MACE-MPA-0 (machine-learned potential) run on Hf₃NbCN₃ (Amm2, no. 38) finished: V/N = 11.6 Å^3/atom
DFT-LDA run on RbKZnO₂ (I4mm, no. 107) finished: formation enthalpy = -1.53 eV atom⁻¹